When hydrogen interstitial (H_i) in amorphous In-Sn oxide with In:Sn = 9:1 (S4 (153-atom structural model)) is calculated with DD-PBE0 (remark: a learned potential made the glass; not checked against measurements), the E_CBM − ε(+1/-1) for the lowest-energy site at each q (hydride only at q = -1) is -1.08 eV and the energy of the conduction band minimum relative to the (+1/-1) transition level, between each charge state's most favourable site is -0.86 eV.
When the reaction Cu* + Cl* + iPrOH(g) → Cu vacancy + Cu(OiPr)(g) + HCl(g) at a top Cu atom (originally bonded to 3 Cl) on CuCl(110) (1.60 nm² surface cell) is calculated with r2SCAN+rVV10 (remark: this method missed its lab check on which materials etch; the whole slab distorted, so it may not be the real surface), the overall energy of reaction per atom etched is 4.28 eV.
When SiH3SiH2SiH2(ads) on Ti5Si3(0001) with Si/Ti termination is calculated with RPBE//rev-vdW-DF2 (remark: the same calculation in rev-vdW-DF2 missed its lab check; the program warned about an electronic state; an adsorbate has partly split; some starts fell apart, so it may be short-lived), the E_f (vs. SiH4(g), H2(g)) is -1.61 eV.
When gaseous CF2=CH (name: 2,2-difluorovinyl radical) is calculated with binary-encounter-Bethe (BEB) theory on G0W0 levels//ωB97X-D3(BJ) (remark: not checked against measurements), the electron-impact total ionization cross section (TICS) at 100 eV is 6.13 Å², the electron-impact total ionization cross section (TICS) at 200 eV is 5.38 Å², the electron-impact total ionization cross section (TICS) at 500 eV is 3.44 Å² and the electron-impact total ionization cross section (TICS) at 1000 eV is 2.16 Å².
We ran HSE06 on a pair made of S incorporated on the N sublattice and S incorporated on the N sublattice in 2H-AlN (lowest-energy configuration for each charge state) (remark: not checked against measurements) and found that its relaxation volume in charge state 0 is 28.2 Å3, its rate of change of formation energy with (001) in-plane biaxial tensile strain at charge 0 is -458 meV/%, its minimum ∂E_form/∂ε over orientations, uniaxial tension along [100] with lateral relaxation, charge state 0 is -200 meV/% and its dE_f/dε for uniaxial stress ∥ [100] (ε > 0 in tension, q = 0, max. over orientations) is -131 meV/%.
When a Cl atom (bonded to 3 Co of the surface; one of 4 alike) of reacted SnCl4 (split into Sn (on Co) and 4 × Cl (on Co)) on bare (0001)-oriented cobalt surface (surface coverage 1.19 nm⁻²) is calculated with r2SCAN+rVV10 (remark: other products may be lower), the min. Cl-Co bond length (to surface) is 2.33 angstrom, the distance from Cl to the farthest surface Co atom bonded to it is 2.35 angstrom and the height above the topmost non-hydrogen atom of the adsorbate-free surface is 1.9 angstrom.
When an O atom (bonded to 3 Ga at 1.79 to 1.99 Å) (the higher in coupling of 2 such) in amorphous Ga2O3 (defect-free, quenched sample 6) is calculated with r2SCAN with semicore states (remark: such values missed their lab check; a learned potential made the glass), the ¹⁷O quadrupolar coupling constant C_Q is 5.72 MHz.
We ran r2SCAN molecular dynamics on the recoil ejection of HfF5 from the surface of rearranged form of amorphous HfO2 with F, then modified (added HF: 6.7 per nm²) (outward-normal kick to the whole HfF5 group incl. shared ligands, 2 Hf-F and 3 F-Hf bonds to the surface, Hf 1.62 Å below the highest atom, 1.19 nm² cell, 0 K, single trajectory at 12.83 eV recoil) (remark: may be off, as the trajectory didn't conserve energy well; a learned potential made the glass) and found that its restoring force on HfF5 at 148.3 fs is 0.53 eV/Å, its restoring force on HfF5 at 172.3 fs is 0.42 eV/Å, its restoring force on HfF5 at 197.8 fs is 0.26 eV/Å, its restoring force on HfF5 at 223.3 fs is 0.43 eV/Å, its restoring force on HfF5 at 248.8 fs is 0.36 eV/Å and its restoring force on HfF5 at 274.3 fs is 0.35 eV/Å.